Calculated properties

- low-density non-crystalline InGaZnO<sub>4</sub> (mass density 5.53 g/cm³), O atom (bonded to 1 In and 3 Zn; to 1 In, 1 Ga and 2 Zn without the defect; 3.99 Å from the defect) at interstitial H (charge -1; as a hydroxyl; nearest metals Ga at 2.4 Å, Zn at 2.5 Å, Ga at 2.7 Å, In at 2.9 Å and Zn at 3.0 Å): LAK on r2SCAN geometries (remark: such values missed their lab check; a learned potential made the glass; metals trap two of the electrons, and in HSE06 such forms are almost never as stable as charge +1; includes a lasting rearrangement of the glass) nuclear quadrupole coupling constant C_Q of ¹⁷O 3.44 MHz